First-principles data

| formula | symmetry | method | result |
|---|---|---|---|
| Mg2Pd3Sb2 | R3m | r2SCAN | C11 147 GPa; C12 84.2 GPa; C13 65.6 GPa; C33 159 GPa; C44 29.2 GPa; C14 -14.0 GPa |
| AuGeSc | F-43m | r2SCAN | C11 147 GPa; C12 88.7 GPa; C44 62.2 GPa |
| β-triboron silicide | - | r2SCAN | C11 312 GPa; C12 53.2 GPa; C13 68.5 GPa; C22 395 GPa; C23 74.7 GPa; C33 381 GPa |
| zero-dimensional perovskite Br6Cs4Sn | - | r2SCAN+rVV10 | C11 22.5 GPa; C12 9.5 GPa; C13 9.8 GPa; C33 28.5 GPa; C44 9.8 GPa; C14 -0.4 GPa |
| GaPtZr6 | Pm-3 | r2SCAN | C11 203 GPa; C12 74.2 GPa; C44 35.2 GPa |
| Sc2HfCu4Si4 | Immm | r2SCAN | C11 259 GPa; C12 91.3 GPa; C13 67.2 GPa; C22 249 GPa; C23 81.2 GPa; C33 278 GPa |
| Sr5OS4 | I4 | r2SCAN+rVV10 | C11 120 GPa; C12 31.4 GPa; C13 20.4 GPa; C33 110 GPa; C44 28.6 GPa; C66 39.5 GPa |
| AgF6MgNi | C2/c | r2SCAN+U | C11 145 GPa; C12 73.2 GPa; C13 66.5 GPa; C22 124 GPa; C23 61.5 GPa; C33 88.4 GPa |
| AsBa6Pt2 | C2/m | r2SCAN+rVV10 | C46 3.5 GPa |
| GeLa8Sb3Te4 | R-3m | r2SCAN+rVV10 | C11 101 GPa; C12 30.7 GPa; C13 45.1 GPa; C33 82.8 GPa; C44 49.3 GPa; C14 -21.2 GPa |
| tellurium pentoxide | P2_1 | r2SCAN | C44 30.7 GPa; C55 21.4 GPa; C66 112 GPa; C15 -9.4 GPa; C25 -7.8 GPa; C35 -14.6 GPa |
| CoMn2Pt | P4/mmm | r2SCAN | C11 276 GPa; C12 143 GPa; C13 145 GPa; C33 262 GPa; C44 125 GPa; C66 117 GPa |
| Ta3Nb4W2 | C2/m | r2SCAN | C44 43.8 GPa; C55 72.6 GPa; C66 35.7 GPa; C15 0.3 GPa; C25 1.3 GPa; C35 -0.8 GPa |
| RhSiV | Pnma | r2SCAN | C44 112 GPa; C55 94.3 GPa; C66 124 GPa |
| Ag5Cu2F12 | C2/m | r2SCAN | C46 4.9 GPa |
| Rb3SmP2S8 | P21 | r2SCAN+rVV10 | C46 1.9 GPa |